Calculated properties

At the r2SCAN+rVV10 level, P [Pm-3m] shows a total magnetic moment per atom of 0.00 μB/atom. According to r2SCAN meta-GGA, La2YO3 [P-3m1] has a total magnetic moment per atom of 0.00 μB/atom. According to r2SCAN meta-GGA, Ag2BaAs2 [No. 139] has a total magnetic moment per atom of 0.00 μB/atom. According to HSE06+D3, barium hydroxide iodide [No. 186] has a total magnetic moment per atom of 0.00 μB/atom. At the r2SCAN meta-GGA level, Gd4SiS3 [No. 139] shows a total magnetic moment per atom of 0.00 μB/atom. At the HSE06+D3 level, Sb2OTe2 [No. 129] shows a total magnetic moment per atom of 0.00 μB/atom. According to r2SCAN+rVV10, In4NiMg [No. 140] has a total magnetic moment per atom of 0.00 μB/atom. At the r2SCAN+rVV10 level, Cu3NbTe2S2 [Cmm2] shows a total magnetic moment per atom of 0.00 μB/atom. At the r2SCAN meta-GGA level, Au5Pd6Nd [No. 71] (remark: 4f moments left out) shows a total magnetic moment per atom of 0.00 μB/atom. At the r2SCAN+rVV10 level, Pb3Bi [Pm-3m] shows a total magnetic moment per atom of 0.00 μB/atom. According to r2SCAN+rVV10, Sn2Ir2Sr3 [No. 57] has a total magnetic moment per atom of 0.00 μB/atom. At the optB86b-vdW level, Ta5Se2 [No. 139] shows a total magnetic moment per atom of 0.00 μB/atom. At the r2SCAN meta-GGA level, GaCu5Pd2 [No. 123] shows a total magnetic moment per atom of 0.00 μB/atom. According to rev-vdW-DF2, Sn2Te3 [No. 164] has a total magnetic moment per atom of 0.00 μB/atom. According to r2SCAN meta-GGA, Sc3NbPd12 [P4/mmm] has a total magnetic moment per atom of 0.00 μB/atom. According to r2SCAN meta-GGA, La2GeP [No. 63] has a total magnetic moment per atom of 0.00 μB/atom.